r²SCAN+U and HSE06 run on NiMg4O5 (C2/m, monoclinic) finished: ε(0) = 9.9